Formula & Space group & Case & Theory & Remark & Result \\
\hline
hydrogen interstitial (H_i) in amorphous In-Zn oxide with In:Zn = 5:1 & - & charge -1, hydroxyl O bonded to Zn at 2.18 Å and In at 2.27 and 2.37 Å, next O at 2.16 Å from H & r²SCAN & a learned potential made the glass; this method's wavenumbers just missed their lab check & harmonic O–H stretch wavenumber 3622 1/cm; O-H bond length 0.970 Å; Bader atomic charge of H 0.55 e \\
Al & Fm$\bar{3}$m & [111] tensile deformation with full transverse and shear relaxation & GGA-PBEsol & past the first instability in r2SCAN & Cauchy stress at 32.5% tensile strain 11.8 GPa; Cauchy stress at 35% tensile strain 11.7 GPa; Cauchy stress at 37.5% tensile strain 11.6 GPa \\
bare α-Al2O3(0001) & - & ordered monolayer of the carboxylic acid C3H6O2 (R-COOH → RCOO* + H*, R = ethyl, H* on a surface anion) & r²SCAN+rVV10 on rev-vdW-DF2 geometries & not checked against measurements; a small difference, which magnifies errors; at one density or more, a surface atom has sunk, which raises the work function, and another form may be as low & differential reaction energy per molecule from 2.56 to 3.41 molecules/nm² (negative = favorable) -2.7 eV; differential reaction energy per molecule from 3.41 to 5.11 molecules/nm² (negative = favorable) -2.3 eV \\
additional aluminum atom in an amorphous Si-rich SiN:H matrix with 13 atomic percent hydrogen & - & electron chemical potential at midgap & HSE06 on r²SCAN geometries & not checked against measurements; the glass is a bond-switching model & lowest-energy charge state 1 e \\